First-principles data

We ran r²SCAN on the (001) SnWTi$_7$O surface [C222$_1$, No. 20] and found that its surface energy γ is 1.9 J/m^2.